[the study of doping limits (r2SCAN, against HSE06's band edges)] BiTb3O6 [Ia-3, No. 206]: p-type doping limit relative to the valence band maximum = 0.26 eV, depth of the n-type pinning level below the bottom of the conduction band = 1.73 eV
[HSE06+D3] SnGa8Mg7Se12S8 [Pc, No. 7]: calculated E_gap with SO coupling = 0.64 eV
[r2SCAN+rVV10] LiSn2O6H3 [P1, No. 1]: volume = 10 Å^3/atom
[r2SCAN+rVV10] SnRbGeSiP3 [I4/m, No. 87]: formation energy per atom = -0.3 eV/atom
[r²SCAN] Pt12Ni12B [Fmmm, No. 69]: maximum on-site magnetic moment = 1.04 μB, saturation magnetisation μ_0M_s = 0.51 T, modulus of the electron spin polarization P(EF) = 61 %, energy change from FM to the most stable non-FM ordering = 27 meV per magnetic atom
[r2SCAN+rVV10] K2CN2 [C2/m]: rigidity modulus = 15 GPa, Young's modulus (Y) = 39 GPa
[DD-r2SCANH with spin-orbit coupling] monoclinic gallium(II) telluride: calculated band gap = 1.8 eV; vs experimental value: band gap 1.8 eV (layered, 0 K)
[r2SCAN+U] InMn7Ag7NdF48 [P1, No. 1] (remark: 4f moments left out; the magnetic order is undecided): maximum on-site magnetic moment = 2.47 μB, saturation magnetisation μ_0M_s = 0.19 T, energy change from FM to the most stable non-FM ordering = -12 meV per magnetic atom
[r²SCAN] Pt3MgB2 [P6_222, No. 180]: net magnetization = 0.0 μ_B/atom
[HSE06] CaCl2 [Pa-3]: calculated band gap = 6.9 eV; vs experimental value: CaCl2 (Pnnm): band gap 10.5 eV (single crystal, XPS and quantum yield)
[r²SCAN] Nb2Rh9Te2 [I4mm]: calculated density = 10.56 g/cm³, cohesive energy Ec = 5.58 eV/atom, N(EF) = 0.664 per eV per atom
[HSE06] W13Mo3S31 [R3m]: calculated band gap = 1.0 eV
[r²SCAN] Nb3CoBa4O12 [R-3m, No. 166]: calculated density = 6.52 g/cm³, E_compound − E_competing phases = 35 meV/atom, cohesive energy Ec = 6.31 eV/atom, N(EF) = 0.14 per eV per atom
[an optimally tuned hybrid (PBE-based, with a spin-orbit correction)] TiHfMg2N4 [C2, No. 5]: calculated Eg^dir − Eg (optimally tuned hybrid) = 0.51 eV
[r2SCAN+rVV10] Ti3In2Cl8 [R3m, No. 160]: calculated density = 3.41 g/cm³, E_compound − E_competing phases = 105 meV/atom, cohesive energy Ec = 3.91 eV/atom
[r²SCAN] (110)-oriented SnBe24Zn7Te32 surface [P-43m, No. 215]: surface energy γ = 0.3 J/m2
[r²SCAN] Sc3O [P-3m1, No. 164]: calculated density = 3.31 g/cm³, E_compound − E_competing phases = 71 meV/atom, cohesive energy Ec = 5.27 eV/atom, N(EF) = 0.45 per eV per atom
[r2SCAN+rVV10] MgBeSe2 [I-42d], (102) surface: ionization potential (IP) = 6.3 eV
[G0W0@r2SCAN] PbNi2Re2TeO14 [P3], start: r²SCAN: G₀W₀(r²SCAN) bandgap = 3.03 eV, minimum spin-conserving direct band gap (r2SCAN+G0W0) = 3.12 eV, CBM exchange splitting ΔEex (G₀W₀/r²SCAN) = 0.00 eV, spin splitting ΔE_VBM (G₀W₀/r²SCAN) = 0.12 eV
[r²SCAN] (100)-oriented half-Heusler hafnium nickel tin surface [F-43m, No. 216], treated as non-magnetic: surface energy γ = 2.1 J/m2
[r²SCAN] ZrGaAlSi [I-4m2], (110) surface: surface energy γ = 1.2 J/m2
[r²SCAN] (210)-oriented TiScO3 surface [Pnma, No. 62]: surface energy γ = 1.6 J/m2
[r²SCAN] ZnNi2Fe [P4/mmm, No. 123]: volume = 12 Å^3/atom
[r²SCAN] Hf3Li2N4 [P6_3/mmc, No. 194]: calculated band gap = 0.0 eV
[r2SCAN+rVV10] CsCaSb [P4/nmm]: volume = 43 Å^3/atom
[r2SCAN+rVV10] HfTiHSe [P4/nmm]: volume = 15 Å^3/atom
[r²SCAN] Pr2Ru3Ge5 [P4/mnc]: formation energy per atom = -0.7 eV/atom
[r²SCAN] V3LaO9 [P2_1/m, No. 11]: formation energy per atom = -2.8 eV/atom
[r2SCAN+rVV10] HgTa28Te4Se4 [I4/mmm, No. 139]: calculated density = 13.90 g/cm³, E_compound − E_competing phases = 9 meV/atom, cohesive energy Ec = 7.15 eV/atom, N(EF) = 0.61 per eV per atom
[HSE06] Cs3AsO [Cm, No. 8]: calculated band gap = 1.1 eV
[r2SCAN+rVV10] InCuBaS3 [Cm, No. 8]: formation energy per atom = -1.2 eV/atom
[r2SCAN+rVV10] (11-20)-oriented Ga4Se3S surface [P6_3mc, No. 186]: surface energy γ = 0.8 J/m2